{"compound": "H-covered 4H-SiC(0001)", "system": "reaction H* + H* → H2(g) (recombinative desorption) at two neighbouring top atoms (Si-H and Si-H), 0.98 nm² surface cell", "method": "HSE06-D3(BJ)//r2SCAN+rVV10", "remark": "r2SCAN+rVV10 missed its lab check on barriers; a spin crossing wasn't calculated; a structure isn't fully relaxed; its electronic state is in doubt", "reverse barrier (from the adsorbed products) [eV]": 0.01}